First-principles data

Q: What does r2SCAN ΔSCF on r2SCAN+rVV10 geometries give for a Sn atom (bonded to 2 Cl, and to O of the surface) of intact adsorbed SnCl2 on hydroxylated α-cristobalite SiO2(101) (single silanols, 4.9 OH/nm²) (areal coverage of 0.61 per square nanometer) (remark: not checked against measurements)?
A: The core-level Sn 3d5/2 binding-energy shift (relative to Sn bonded to 2 Cl in gaseous SnCl2) is -1.03 eV, the initial-state part of the Sn 3d5/2 shift (relative to Sn bonded to 2 Cl in gaseous SnCl2) is -0.30 eV and the final-state (screening) part of the Sn 3d5/2 shift (relative to Sn bonded to 2 Cl in gaseous SnCl2) is -0.73 eV.

Q: What does RPBE on rescaled r2SCAN geometries give for cleavage through a sheet of In on Cu sites in the (111) plane of Cu (space group Fm-3m) (6.03 In per nm² or 1 per 3 primitive cells of the plane, neutral cell, cut between atomic planes 2.06 Å apart) (remark: not checked against measurements)?
A: The change in the rigid work of separation per In atom (from the pure crystal's) is -0.74 eV, the peak traction (in rigid separation, estimated at r2SCAN's peak opening) is 12.7 GPa and the relative change in the peak traction (from the pure crystal's, estimated at r2SCAN's peak opening) is -26.4 %.

Q: What does PBEsol ΔSCF on r2SCAN+rVV10 geometries give for a surface N atom (bonded to H and 2 Si; 0.3 Å below the adsorbate-free surface's top heavy atom) beside reacted AsH3 (split into AsH (on N and Si), H (on Si) and H (on N)) on adsorbate-free β-Si3N4(0001) (areal coverage of 0.67 per square nanometer) (remark: its lab check passed, but had no case like this; the surface is metastable, as it has a lower form; other products may be lower)?
A: The core-level N 1s binding energy (from the vacuum level of the adsorbate-free surface, calibrated to one measured line) is 403.68 eV and the core-level N 1s binding-energy shift (relative to the substrate's own line) is 0.86 eV.

Task: estimate the r²SCAN result for one additional N atom incorporated in an amorphous Al60Ti40 matrix (in one cell, at the most stable site, with nearby atoms Al 1.99, Ti 2.03, Ti 2.03, Al 2.05, Ti 2.21, Ti 2.26 Å away) (remark: a learned potential made the glass).
Answer: vibrational frequency of N in the fixed host (lowest of three modes) 381 cm⁻¹, vibrational frequency of N in the fixed host (middle of three modes) 473 cm⁻¹ and vibrational frequency of N in the fixed host (highest of three modes) 564 cm⁻¹

Task: estimate the HSE06 result for a Mo-for-Ti substitution (Mo_Ti) in rutile titanium dioxide (charge -1, spin 3/2, about D2h symmetry, nucleus: O with 3 Ti at 1.93 to 2.02 Å, 3.48 Å from the atom with the most spin, mean of 4 alike) (remark: the sign means little, as η is near 1).
Answer: quadrupole coupling eQVzz/h of ¹⁷O 1.67 MHz and field-gradient asymmetry η 0.91

Q: What does HISS give for V_Ga near the SiO2/(1-100)-oriented GaN interface (6.2 Å from interface 2 on the GaN side, site with 4 N neighbors) (remark: one site in one model; a metastable level in HSE06; a broken-symmetry spin state; the same calculation in HSE06 missed its lab check)?
A: The transition level above valence band of GaN (+1/0) is 1.42 eV.

Task: estimate the HSE06 result for a Ge-for-Al substitution neighboring a vacancy on the N sublattice (Ge_Al–V_N) in wurtzite aluminum nitride (space group P63mc) (charge +1, spin 1/2, about Cs symmetry, nucleus: N with 4 Al at 1.86 to 1.90 Å, 4.77 Å from the atom with the most spin, mean of 2 alike).
Answer: net p spin on the atom (in its PAW sphere) 0.026 electrons

Task: estimate the r2SCAN with semicore states result for a Ga atom (bonded to 4 O at 1.76 to 2.14 Å) in Ga2O3 with an amorphous structure (defect-free, melt-quenched sample 5) (remark: such values missed their lab check; a learned potential made the glass).
Answer: quadrupole coupling C_Q of ⁷¹Ga 42.9 MHz